| formula | system | functional | remark | result |
|---|---|---|---|---|
| polar orthorhombic (Pca21) ZrO2 with La on 6.25% of the cation sites and Ta on 6.25% of the cation sites | (001) film, -2% biaxial strain, one Zr28La2Ta2O64 SQS | r2SCAN+rVV10 | not checked against measurements | calculated electronic band gap (counting any defect levels) 4.09 eV |
| Mg-substituted polar orthorhombic Hf0.5Zr0.5O2 with Mg on 3.12% of cation sites and 1.56% of the O sites vacant to compensate it | (111) film, -3% biaxial strain, Zr16Hf15MgO63 SQS cell, homogeneous polarization switching with polar and spacer layers interchanged | HSE06 on r2SCAN+rVV10 geometries | - | calculated electronic band gap (at the transition state) 5.37 eV |
| Zn-Si co-doped h-BN-like AlN (8.33% Zn, 8.33% Si of cation sites), constrained to be planar | +1% biaxial strain relative to the wurtzite phase's (0001) plane, one Al40Zn4Si4N48 SQS cell | HSE06 on r2SCAN+rVV10 geometries | this method missed its lab check | calculated electronic band gap (counting any defect levels) 4.46 eV |
| Co-substituted polar orthorhombic Hf0.5Zr0.5O2 with Co on 6.25% of cation sites and 3.12% of the O sites vacant to compensate it | stress-free, single Hf15Zr15Co2O62 special quasirandom structure, collective polarization reversal through the Pbcm intermediate with oxygen crossing the cation planes | HSE06 on r2SCAN+rVV10 geometries | - | calculated electronic band gap (at the transition state) 3.61 eV |
| monoclinic P21/c HfO2 doped with 6.25% Ce on the cation sites | fully relaxed, single Hf30Ce2O64 SQS | HSE06 on r2SCAN+rVV10 geometries | not checked against measurements | calculated electronic band gap (counting any defect levels) 4.08 eV |
| wz-AlN with a cation-site Y concentration of 16.7% | (0001) film, 0% biaxial strain, one Al40Y8N48 SQS, lowest-barrier unconstrained switching path found, 48 f.u. | HSE06 on r2SCAN+rVV10 geometries | - | calculated electronic band gap (at the transition state) 4.13 eV |
| zinc blende Al0.83Sc0.17N with Gd on 16.7% of the cation sites | stress-free, one quasi-random Al32Sc8Gd8N48 cell | HSE06 on r2SCAN+rVV10 geometries | this method missed its lab check; 4f levels left out | calculated electronic band gap (counting any defect levels) 3.75 eV |
| AbA-BcB-CaC-AbA-BcB-CaC stacked 6-layer WSe2 | atomic planes listed from the bottom, A/B/C for anions and a/b/c for cations | rev-vdW-DF2 | not checked against measurements | calculated electronic band gap 0.96 eV |
| layered hexagonal (held flat) GaN with Sc on 41.7% of the cation sites, with the dopants filling adjacent basal planes in turn | stress-free, Ga28Sc20N48 cell | HSE06 on r2SCAN+rVV10 geometries | this method missed its lab check | calculated electronic band gap (counting any defect levels) 3.04 eV |
| Ce-substituted anatase TiO2 (1 Ce on Ti sites per 8 formula units) | stress-free, space group Cmm2 | DD-PBE0 on r2SCAN+rVV10 geometries | not checked against measurements; functionals give different space groups | calculated electronic band gap 3.24 eV |
| (Y,Ga):Hf0.5Zr0.5O2, tetragonal P42/nmc, 3.12% Y plus 3.12% Ga cation-site substitution with compensating vacancies on 1.56% of O sites | fully relaxed, single Hf15Zr15YGaO63 SQS | r²SCAN | not checked against measurements | calculated electronic band gap (counting any defect levels) 4.63 eV |
| Al-substituted Pbca HfO2 (antipolar orthorhombic), Al/(all cations) = 6.25%, compensating O vacancy site fraction = 1.56% | +2% biaxial strain relative to the polar phase's (111) plane, lowest-energy orientation for this phase, one Hf30Al2O63 SQS cell | HSE06 on r2SCAN+rVV10 geometries | not checked against measurements | calculated electronic band gap (counting any defect levels) 5.54 eV |
| ferroelectric orthorhombic (Pca2_1) Hf0.5Zr0.5O2 with 1.56% uncompensated oxygen vacancies (per O site) | fully relaxed, single Hf16Zr16O63 SQS | LDA | not checked against measurements | calculated electronic band gap (counting any defect levels) 1.41 eV |
| zinc blende Al0.67Sc0.33N with Hf on 18.8% of the cation sites and compensating vacancies on 6.25% of the cation sites | stress-free, one quasi-random Al20Sc16Hf9N48 cell | LDA | the same calculation in HSE06 missed its lab check | calculated electronic band gap (counting any defect levels) 1.41 eV |
| wurtzite AlN with In on 16.7% of the cation sites, with the dopants filling adjacent basal planes in turn | stress-free, Al40In8N48 cell | HSE06 on r2SCAN+rVV10 geometries | this method missed its lab check | calculated electronic band gap (counting any defect levels) 3.52 eV |
| Ba-doped monoclinic HfO2 (P21/c) with Ba on 3.12% of cation sites and charge-compensating vacancies on 1.56% of O sites | -2% biaxial strain relative to the polar phase's (111) plane, lowest-energy orientation for this phase, one Hf31BaO63 SQS cell | r²SCAN | not checked against measurements; the monoclinic phase is strongly distorted | calculated electronic band gap (counting any defect levels) 4.76 eV |